First-principles data

According to hybrid DFT (HSE06), Sr<sub>2</sub>Be<sub>3</sub>Sc<sub>2</sub>SiO<sub>10</sub> (R3m) has a calculated energy gap of 5.55 eV.

According to hybrid DFT (HSE06), CaYMnZrO<sub>6</sub> (Cc) has a calculated energy gap of 0.48 eV.